Computed values

orthorhombic Ir3Ag2Te9 (Cmcm) by r2SCAN => calculated energy gap 0.00 eV